Computed values

Y4InSe3 in I4/mmm, neutral In vacancy, 32-atom cell
functional: LDA
density of states within about 0.4 eV of the Fermi level: 0.406 states/eV per atom

L12 FePd3 in Pm-3m
functional: BLYP
density of states within about 0.4 eV of the Fermi level: 1.062 states/eV per atom
spin polarisation near the Fermi level: -56.67 %
largest spin moment on one atom: 3.147 μB
experiment: ordered moment = 3 μB (for Fe, atomically ordered, neutron diffraction)

CaLaPd2As2 in No. 164, neutral arsenic monovacancy, 24-site supercell
functional: PBEsol
remark: doubtful
density of states within about 0.4 eV of the Fermi level: 0.360 states/eV per atom

Sn2Te3 in No. 166, neutral tellurium monovacancy (3-fold site), 35-site supercell
functional: LDA
density of states within about 0.4 eV of the Fermi level: 0.509 states/eV per atom

Y2Ir3Ga in P63/mmc
functional: LDA
density of states within about 0.4 eV of the Fermi level: 0.625 states/eV per atom

LaCuO3 in No. 74, neutral oxygen monovacancy (5-fold site), 40-site supercell
functional: PBEsol
density of states within about 0.4 eV of the Fermi level: 0.256 states/eV per atom

HfTa5W6 in No. 12
functional: MS-PBEl
density of states within about 0.4 eV of the Fermi level: 0.873 states/eV per atom

Nb8As3P5 in Pmm2, Ta substituting for Nb (site 8 of 8), 12.5% Ta
functional: HSEsol
density of states within about 0.4 eV of the Fermi level: 0.157 states/eV per atom

Ta3NbC4 in Fmm2
functional: optB88-vdW
density of states within about 0.4 eV of the Fermi level: 0.751 states/eV per atom

ScCu4Sn in No. 216, lithium dopant on a copper site, 1/16 substitution
functional: r2SCAN
density of states within about 0.4 eV of the Fermi level: 0.543 states/eV per atom

ordered Hf0.5Zr1.5C in No. 164
functional: SG4
remark: doubtful: the average over energy may be far from the value at the Fermi level itself, and can even change the other way
density of states within about 0.4 eV of the Fermi level: 0.797 states/eV per atom

RuNiCu2Al4 in No. 38, silicon dopant on an aluminum site (site 1 of 2), 1/16 substitution
functional: optB88-vdW
density of states within about 0.4 eV of the Fermi level: 0.324 states/eV per atom

CrFe2Pt9 in No. 123, neutral chromium on the iron site, 48-site supercell
functional: PBEsol
remark: not the ground state
density of states within about 0.4 eV of the Fermi level: 1.147 states/eV per atom
spin polarisation near the Fermi level: 1.55 %
net spin moment of the cell: 44.45 μB
largest spin moment on one atom: 3.332 μB

Nb6FeRh in No. 200, neutral niobium on the rhodium site, 32-site supercell
functional: r2SCAN
density of states within about 0.4 eV of the Fermi level: 0.804 states/eV per atom

TaWMo2 in P4/mmm, neutral Ta-on-W antisite, 32-atom cell
functional: HSE06
density of states within about 0.4 eV of the Fermi level: 0.392 states/eV per atom

Mg7CuSi4 in Pm, far pair
functional: PBEsol+D3(BJ)
density of states within about 0.4 eV of the Fermi level: 0.281 states/eV per atom

Ti4MnSe8 in No. 119, neutral selenium monovacancy (3-fold site), 26-site supercell
functional: PBEsol
density of states within about 0.4 eV of the Fermi level: 0.625 states/eV per atom
spin polarisation near the Fermi level: 7.39 %
net spin moment of the cell: 10.85 μB
largest spin moment on one atom: 3.989 μB

U2Co2Al in P4/mbm, Mn substituting for Co, 1 in 12
functional: r2SCAN+rVV10
density of states within about 0.4 eV of the Fermi level: 1.627 states/eV per atom

ZrTe in No. 187, indium dopant on a zirconium site, 1/18 substitution
functional: r2SCAN+SOC
density of states within about 0.4 eV of the Fermi level: 0.314 states/eV per atom

La2Cu3Ga in No. 69, palladium dopant on a copper site (site 2 of 2), x_Pd = 5.56%
functional: HSE06
density of states within about 0.4 eV of the Fermi level: 0.655 states/eV per atom

ordered Sc3AsTe1.5Se0.5 in No. 2, iodine dopant on a tellurium site (site 1 of 2), 1/9 substitution
functional: HSE06
density of states within about 0.4 eV of the Fermi level: 0.382 states/eV per atom

SnGe4 in C2/m, neutral Ge vacancy (site 3 of 4), 30-atom cell
functional: optB88-vdW
density of states within about 0.4 eV of the Fermi level: 0.244 states/eV per atom

Hf2PdSb3 in No. 115
functional: HSE06
density of states within about 0.4 eV of the Fermi level: 0.395 states/eV per atom

SrAgSi in No. 194
functional: MS-PBEl
density of states within about 0.4 eV of the Fermi level: 0.636 states/eV per atom